La4Ga2Si5 (P2/m) by r2SCAN => Bader partial charge averaged over La sites 1.40 e, Bader partial charge averaged over Ga sites -0.62 e, Bader partial charge averaged over Si sites -0.87 e
AgFeOSe (P4/nmm) by r2SCAN => Bader partial charge averaged over Ag sites 0.40 e, Bader partial charge averaged over Fe sites 1.55 e, Bader partial charge averaged over O sites -1.27 e, Bader partial charge averaged over Se sites -0.68 e
C₁₄H₁₁FN₂OS (#2) by r2SCAN+rVV10 => Bader partial charge averaged over C sites 0.20 e, Bader partial charge averaged over H sites 0.16 e, Bader partial charge averaged over O sites -1.21 e, Bader partial charge averaged over N sites -1.32 e, Bader partial charge averaged over S sites 0.02 e, Bader partial charge averaged over F sites -0.70 e
TaMn₄Ru (#216) by r2SCAN => Bader partial charge averaged over Ta sites 1.01 e, Bader partial charge averaged over Mn sites -0.05 e, Bader partial charge averaged over Ru sites -0.83 e
monohydrocalcite (CaCO₃·H₂O) by r2SCAN+rVV10 => Bader partial charge averaged over Ca sites 1.65 e, Bader partial charge averaged over H sites 0.64 e, Bader partial charge averaged over C sites 2.36 e, Bader partial charge averaged over O sites -1.32 e
Cs₂TlInBr₆ (#14) by r2SCAN+rVV10 => Bader partial charge averaged over Cs sites 0.87 e, Bader partial charge averaged over Tl sites 0.69 e, Bader partial charge averaged over In sites 1.52 e, Bader partial charge averaged over Br sites -0.66 e
Ni₃RhGa₄ (#139) by r2SCAN => Bader partial charge averaged over Ni sites -0.31 e, Bader partial charge averaged over Rh sites -0.79 e, Bader partial charge averaged over Ga sites 0.43 e
KAg₃Br₆ (#65) by r2SCAN+rVV10 => Bader partial charge averaged over K sites 0.85 e, Bader partial charge averaged over Ag sites 0.62 e, Bader partial charge averaged over Br sites -0.45 e